Calculated properties

Q: What does PBEsol give for ZrNiZn3 (P2_1/m, monoclinic) (remark: without LO-TO splitting)?
A: The ω_max(Γ) is 257 cm^-1.

Q: What does PBEsol give for Ni2AuIn (I-4m2, tetragonal) (remark: without LO-TO splitting)?
A: The ω_max(Γ) is 207 cm^-1.

Task: estimate the PBEsol result for ZrInSb2 (Amm2, orthorhombic) (remark: without LO-TO splitting).
Answer: ω_max(Γ) 190 cm^-1

Task: estimate the PET-MAD-S 1.6 (machine-learned potential) result for Ag2B2SSe3 (C2) (remark: without LO-TO splitting).
Answer: ω_max(Γ) 620 cm^-1

Q: What does PBEsol give for HfTiCu (I4mm) (remark: without LO-TO splitting)?
A: The ω_max(Γ) is 246 cm^-1.

Q: What does MACE-MPA-0 (machine-learned potential) give for MgZrRhZn (F-43m) (remark: without LO-TO splitting)?
A: The ω_max(Γ) is 254 cm^-1.

Task: estimate the PET-OMAD-S (machine-learned potential) result for Sc2SbTe (P4/mmm, tetragonal) (remark: without LO-TO splitting).
Answer: ω_max(Γ) 230 cm^-1

Task: estimate the PBEsol result for AcCN2F (P21/m) (remark: without LO-TO splitting).
Answer: ω_max(Γ) 2026 cm^-1

Task: estimate the PBEsol result for La2ScZn (P4mm, tetragonal) (remark: without LO-TO splitting).
Answer: ω_max(Γ) 178 cm^-1

Q: What does MACE-MPA-0 (machine-learned potential) give for MgV5Ru6 (Immm, orthorhombic) (remark: without LO-TO splitting)?
A: The ω_max(Γ) is 375 cm^-1.

Task: estimate the PBEsol result for CrSbSe (P2_13, cubic) (remark: without LO-TO splitting).
Answer: ω_max(Γ) 252 cm^-1

Task: estimate the PET-OMat-S (machine-learned potential) result for RhPt2Zn3 (P4/mmm, tetragonal) (remark: without LO-TO splitting).
Answer: ω_max(Γ) 213 cm^-1

Q: What does PBEsol give for MnAlSi (Pnma, orthorhombic) (remark: without LO-TO splitting)?
A: The ω_max(Γ) is 510 cm^-1.

Q: What does bond-order (force field) give for Cd4ZnTe5 (Cm) (remark: without LO-TO splitting)?
A: The ω_max(Γ) is 229 cm^-1.

Q: What does PBEsol give for HfPdSi (P-62m, hexagonal) (remark: without LO-TO splitting)?
A: The ω_max(Γ) is 354 cm^-1.

Q: What does PBEsol give for Fe5Ga (C2/m, monoclinic) (remark: without LO-TO splitting)?
A: The ω_max(Γ) is 333 cm^-1.

Task: estimate the PBEsol result for BaMgS2 (Pnma, orthorhombic) (remark: without LO-TO splitting).
Answer: ω_max(Γ) 408 cm^-1

Q: What does LDA give for K2CaBr4 (C2/m, monoclinic) (remark: without LO-TO splitting)?
A: The ω_max(Γ) is 221 cm^-1.

Q: What does PET-OMat-S (machine-learned potential) give for Fe4PdNi7 (P-1, triclinic) (remark: without LO-TO splitting)?
A: The ω_max(Γ) is 280 cm^-1.

Task: estimate the PBEsol result for CaY2Ag6 (P6/mmm) (remark: without LO-TO splitting).
Answer: ω_max(Γ) 178 cm^-1

Task: estimate the SevenNet-l3i5 (machine-learned potential) result for AgCuAl4 (P3m1, trigonal) (remark: without LO-TO splitting).
Answer: ω_max(Γ) 319 cm^-1

Q: What does PBEsol give for Cr2CoB2 (P4/mbm) (remark: without LO-TO splitting)?
A: The ω_max(Γ) is 793 cm^-1.

Task: estimate the MACE-MPA-0 (machine-learned potential) result for Ca2Nb2O7 (C2/m, monoclinic) (remark: without LO-TO splitting).
Answer: ω_max(Γ) 768 cm^-1

Q: What does PBEsol give for LaCoNiAs2 (I-4m2, tetragonal) (remark: without LO-TO splitting)?
A: The ω_max(Γ) is 252 cm^-1.

Q: What does PET-OMat-S (machine-learned potential) give for Sc2ZnAl2 (P4/mbm) (remark: without LO-TO splitting)?
A: The ω_max(Γ) is 374 cm^-1.

Task: estimate the PBEsol result for Mg3La4Co2 (P2/m, monoclinic) (remark: without LO-TO splitting).
Answer: ω_max(Γ) 239 cm^-1

Q: What does MACE-MPA-0 (machine-learned potential) give for LaRhGe (P6_3/mmc, hexagonal) (remark: without LO-TO splitting)?
A: The ω_max(Γ) is 205 cm^-1.

Task: estimate the PET-OMat-S (machine-learned potential) result for Ti3TaGa2C2 (P3m1, trigonal) (remark: without LO-TO splitting).
Answer: ω_max(Γ) 662 cm^-1

Task: estimate the PBEsol result for Sc3Ru2Co (Cmmm, orthorhombic) (remark: without LO-TO splitting).
Answer: ω_max(Γ) 274 cm^-1

Task: estimate the SevenNet-l3i5 (machine-learned potential) result for AcHO2 (P2_1, monoclinic) (remark: doubtful; without LO-TO splitting).
Answer: ω_max(Γ) 3646 cm^-1

Task: estimate the PET-OMat-S (machine-learned potential) result for Ti3Rh2Pt2 (C2/m) (remark: without LO-TO splitting).
Answer: ω_max(Γ) 267 cm^-1

Task: estimate the PBEsol result for IrIn2 (I4/mcm, tetragonal) (remark: without LO-TO splitting).
Answer: ω_max(Γ) 203 cm^-1